Task: estimate the r2SCAN on r2SCAN+rVV10 geometries result for a freestanding HfO2 membrane with (100) faces and 8 cation layers, derived from the tetragonal P42/nmc polymorph (orientation given for a 3.6 × 3.6 × 5.2 Å bulk cell, each surface carrying 5 adsorbed H2O per 37 Å²) (remark: not checked against measurements; it may have no barrier to the lower form; only metastable).
Answer: energy with respect to the bulk monoclinic (P21/c) phase and isolated H2O at 0 K -86.9 meV per cation